Computed values

An O atom (bonded to 2 In and 1 Zn; 3.04 Å from the defect) at interstitial H (charge -1; as a hydroxyl; nearest metals Zn at 2.4 Å, Zn at 2.5 Å, In at 2.7 Å, In at 3.0 Å and Zn at 3.1 Å) in amorphous In-Ga-Zn oxide (In:Ga:Zn = 5:1:3) was studied in r2SCAN (remark: such values missed their lab check; a learned potential made the glass; it may ionize in a larger cell; metals trap two of the electrons, and in HSE06 such forms are almost never as stable as charge +1), where its NQCC C_Q for ¹⁷O equals 4.06 MHz and its asymmetry η$_Q$ of the quadrupole coupling tensor equals 0.33. Within LAK on r2SCAN geometries, an O atom (bonded to 2 Ga and 2 Zn at 1.88 to 2.11 Å) in amorphous oxide with a metal composition of In:Ga:Zn = 3:2:1 (no defects, quench #4) (remark: such values missed their lab check; a learned potential made the glass) is found to have a NQCC C_Q for ¹⁷O of -2.58 MHz.